Compound, Space group, Theory, Remark, Result, expt.
sodium zinc arsenate, No. 82, PBEsol, -, net magnetic moment 0.00 μB per atom, -
antimony sulfobromide, No. 62, optB86b-vdW, -, density 4.86 g/cm³, "density 4.94 g/cm³ (298 K, X-ray)"
zirconium fluoride, No. 15, r2SCAN, -, net magnetic moment 0.00 μB per atom, -
KSbP2Se6, No. 4, r2SCAN+rVV10, -, "largest coupling of a shear thickness vibration 3.4 %; largest transverse coefficient e31,f of a clamped film 0.22 C/m²; largest harvesting figure e31,f²/ε 0.4 GPa", -
YTeBr, Pmmn, "r2SCAN, of the electrons alone", -, birefringence 0.569; refractive index 2.319, -
Ra2LiNaF6, No. 123, r2SCAN+rVV10, -, "lowest optical vibration at Γ 52 cm⁻¹; highest vibration at Γ, with the longitudinal shift 562 cm⁻¹; mean frequency of the polar vibrations 113 cm⁻¹", -
TiRh8Cu3Sn4, Pm-3m, r2SCAN, -, formation energy -0.48 eV per atom, -
Na2RbHF2, No. 119, r2SCAN, -, net magnetic moment 0.00 μB per atom, -
Li2Zn2O3, C2/m, r2SCAN, -, net magnetic moment 0.00 μB per atom, -
PbSnC2N4, No. 26, r2SCAN+rVV10, or more, hole mass in the heaviest direction 50 mₑ, -
MgLaNaH6, No. 143, r2SCAN+rVV10, -, net magnetic moment 0.00 μB per atom, -
Nb4ZrBa2O9, No. 123, r2SCAN, -, net magnetic moment 0.00 μB per atom, -